First-principles data

## orthorhombic Ag5Cu3 in Pmm2, orthorhombic, Li atom occupying a Cu lattice site (Li_Cu) (site 2 of 2), 1 in 12
PET-OMat-S (machine-learned potential) results
substitution energy: -0.67 eV

## rhombohedral Ti2Mo2C3 in R-3m, rhombohedral, N atom occupying a C lattice site (N_C) (next to 6 Ti), 1 in 12
HSE results
density of states within about 0.4 eV of the Fermi level: 0.206 states/eV per atom

## monoclinic Sr2AlGeP (010) surface in P21/m, monoclinic, 4.2 Å film
HISS results
ionization potential: 2.61 eV

## tetragonal SrPt2GaAl (100) surface in I-4m2, tetragonal, 6.3 Å film
HSE results
remark: doubtful: it includes the strain energy of another functional's geometry
surface energy: 1.04 J/m2

## monoclinic Y3Cu4Zn2 (010) surface in C2/m, monoclinic, 8.5 Å film
SevenNet-l3i5 (machine-learned potential) results
surface energy: 0.88 J/m2

## YCu3P2 in P-3m1, (11-20) surface, 7.9 Å film
r²SCAN results
work function: 3.71 eV

## hexagonal BaIr2Ga9 in P6/mmm, hexagonal, Ru atom occupying an Ir lattice site (Ru_Ir), 1 in 4
SG4 results
density of states within about 0.4 eV of the Fermi level: 0.211 states/eV per atom

## tetragonal MgLaPt (100) surface in P4/nmm, tetragonal, 8.4 Å film
r²SCAN results
mean distance to the nearest neighbour: 2.800 Å
distance between the film's outermost nuclei: 6.708 Å
shortest distance between two atoms: 2.679 Å

## monoclinic AgAuS2 in P21/c, monoclinic, Se atom occupying a S lattice site (Se_S) (3-fold site), 6.25% Se
HSE results
lattice constant a: 6.313 Å
lattice constant b: 8.956 Å
lattice constant c: 6.486 Å
mean distance from the doped site to its 3 nearest neighbours: 2.501 Å
change in volume per atom: 0.831 %

## tetragonal BaIrRhB2 (100) surface in I-4m2, tetragonal, 7.8 Å film
LDA results
density of states within about 0.2 eV of the Fermi level: 0.353 states/eV per atom

## monoclinic La3Pt4Ge2 in C2/m, monoclinic, neutral La vacancy (V_La) (site 2 of 2), 27-atom cell, from the pure elements
r²SCAN results
remark: doubtful: it includes the strain energy of another functional's geometry
formation energy: 4.58 eV

## chalcopyrite CuGaTe2 in I-42d, Ru substituting for Cu, 1 in 10
HSEsol results
calculated widest gap near the Fermi level: 1.205 eV
calculated gap between filled and empty levels: 1.205 eV
net spin moment of the cell: 3 μB
largest spin moment on one atom: 1.921 μB
observed: undoped CuGaTe2 (chalcopyrite, I-42d): band gap = 1.23 eV

## Ca3MgIn4 in P4/mmm, (110) surface, 5.3 Å film
HSEsol results
remark: doubtful: it includes the strain energy of another functional's geometry
surface energy: 0.64 J/m2

## hexagonal CaNi2Ga in P63/mmc, hexagonal, neutral Ni-on-Ga antisite (Ni_Ga), 32-atom cell
GGA-PBEsol results
density of states within about 0.4 eV of the Fermi level: 0.672 states/eV per atom

## cubic Sr2OsH6 (110) surface in Fm-3m, cubic, 5.3 Å film
r²SCAN results
ionization potential: 3.70 eV

## rhombohedral V3Mo3Sb2 (10-10) surface in R32, rhombohedral, 6.1 Å film
HSE results
density of states within about 0.2 eV of the Fermi level: 0.487 states/eV per atom

## tetragonal PtPd4InGe in P4/mmm, tetragonal
r²SCAN results
lattice constant a: 4.012 Å
lattice constant c: 7.028 Å

## Ta3MoC2 in P3m1, neutral C vacancy (next to 3 Mo and 3 Ta), 24-atom cell, from the pure elements
AM05 results
remark: doubtful: it includes the strain energy of another functional's geometry
formation energy: 2.75 eV

## tetragonal Mg2AgGaSe4 (100) surface in I-42m, tetragonal, 6.0 Å film
HSE results
electron affinity: 4.14 eV

## tetragonal ZrTiPdIn (110) surface in P4mm, tetragonal, 6.4 Å film
MGGAC results
density of states within about 0.2 eV of the Fermi level: 0.745 states/eV per atom

## TaRuRhGa in I-4m2, (100) surface, 4.1 Å film
HSE results
work function: 4.41 eV

## orthorhombic Sr2Pt3AgGe4 in C222, orthorhombic, Al atom occupying a Ge lattice site (Al_Ge) (site 3 of 3), 1 in 12
HSE results
substitution energy: -0.23 eV

## monoclinic Rb2K2AuBr2Cl in P2/m, monoclinic
PET-OMAD-S (machine-learned potential) results
formation energy: -1.41 eV/atom

## trigonal BaMgAu2Zn2 (10-10) surface in P-3m1, trigonal, 3.9 Å film
r²SCAN results
remark: doubtful
work function: 3.99 eV

## Y5InSe4 in I4/m, neutral Y interstitial, 30-atom cell, from the pure elements
LDA results
remark: doubtful: it includes the strain energy of another functional's geometry
formation energy: 3.21 eV

## cubic MgPtIn in F-43m, cubic
GGA-PBEsol results
volume: 20.8 Å³/atom

## Sr2MgIr4Ge3 in P-4m2, Li substituting for Mg, 1 in 4
r²SCAN results
lattice constant a: 4.225 Å
lattice constant c: 10.54 Å
mean distance from the doped site to its 4 nearest neighbours: 2.538 Å
change in volume per atom: -0.746 %

## tetragonal MnRh5Cu2 in I4/mmm, tetragonal
r²SCAN results
remark: doubtful; without LO-TO splitting
highest zone-center phonon: 249 cm-1

## Ca2Cu2PAs in P-6m2, (11-20) surface, 6.1 Å film
optB86b-vdW results
electron affinity: 3.90 eV

## tetragonal Ti2Ag in I4/mmm, tetragonal, Li atom occupying an Ag lattice site (Li_Ag), 1 in 9
SG4 results
density of states within about 0.4 eV of the Fermi level: 0.846 states/eV per atom

## rhombohedral FrRuF6 in R-3m, rhombohedral
HSE results
calculated widest gap near the Fermi level: 3.833 eV
calculated gap between filled and empty levels: 3.833 eV
largest spin moment on one atom: 1.899 μB

## VCrFe in P4/nmm, (100) surface, 7.1 Å film
TM results
remark: doubtful
work function: 4.07 eV